{"compound": "oxygen vacancy (V_O) in low-density amorphous InGaZnO4 (ρ = 4.75 g/cm³)", "system": "number of atoms: 168, sample index: 8", "method": "HSE06", "remark": "a learned potential made the glass; not checked against measurements; corrected for the glass's own relaxation; a lower path may be missing", "long-range migration barrier from the deepest site (charge +2) [eV]": 1.37}
{"compound": "interstitial hydrogen in amorphous indium gallium magnesium oxide (In:Ga:Mg = 1:1:1)", "system": "number of atoms: 154, sample index: 2", "method": "r2SCAN", "remark": "a learned potential made the glass; the activation energy is too high, to judge by measurements on In-Ga-Zn oxides", "long-range migration barrier from the deepest site (charge +1) [eV]": 1.03}
{"compound": "O-vacancy defect in a-In-Ga-Zn-O of metal composition In:Ga:Zn = 5:1:3 (atomic)", "system": "number of atoms: 168, sample index: 2", "method": "HSE06", "remark": "a learned potential made the glass; not checked against measurements; corrected for the glass's own relaxation", "long-range migration barrier from the deepest site (charge +2) [eV]": 1.54}
{"compound": "interstitial hydrogen in amorphous indium tungsten zinc oxide (In:W:Zn = 3:1:2)", "system": "number of atoms: 155, sample index: 3", "method": "HSE06 (relaxed in HSE06)", "remark": "a learned potential made the glass; the activation energy is too high, to judge by measurements on In-Ga-Zn oxides", "long-range migration barrier from the deepest site (charge +1) [eV]": 1.32}
{"compound": "interstitial H atom in amorphous InGaSnZnO of composition In:Ga:Sn:Zn = 2:1:1:2", "system": "number of atoms: 145, sample index: 5", "method": "r2SCAN", "remark": "a learned potential made the glass; the activation energy is too high, to judge by measurements on In-Ga-Zn oxides", "long-range migration barrier from the deepest site (charge +1) [eV]": 1.23}
{"compound": "interstitial H in amorphous In-Sn oxide (In:Sn = 9:1)", "system": "153-atom sample no. 3", "method": "HSE06 (relaxed in HSE06)", "remark": "a learned potential made the glass; the activation energy is too high, to judge by measurements on In-Ga-Zn oxides", "long-range migration barrier from the deepest site (charge +1) [eV]": 1.26}
{"compound": "interstitial hydrogen in amorphous indium gallium tin oxide (In:Ga:Sn = 4:1:1)", "system": "number of atoms: 155, sample index: 6", "method": "DD-PBE0", "remark": "a learned potential made the glass; the activation energy is too high, to judge by measurements on In-Ga-Zn oxides", "long-range migration barrier from the deepest site (charge +1) [eV]": 1.54}